Calculated properties

compound & system & theory & remark & harmonic vibrational frequency of the band's lowest mode [cm⁻¹] & highest harmonic normal-mode frequency within the band [cm⁻¹] & vibrational wavenumber (harmonic, probing field normal to the surface) [cm⁻¹] & harmonic IR band position for light polarized parallel to the surface [cm⁻¹] \\
\hline
amorphous SiO2 with 4.1 OH per nm² & band of the rock of CH3 bonded to N (mixed with the rock of CH3 bonded to C; the higher in wavenumber of 2 such; 3 modes per cell) at the reacting site before the step O-H* + O-Hf(NEtMe)3* → (O)2Hf(NEtMe)2* + HNEtMe (earlier: Hf(NEtMe)4 binds at O-H and loses NEtMe as HNEtMe), 1.5 nm² cell & r2SCAN+rVV10 & such values missed their lab check in r2SCAN+rVV10; one small patch, and a learned potential made the glass & 1224 & 1251 & 1235 & 1241 \\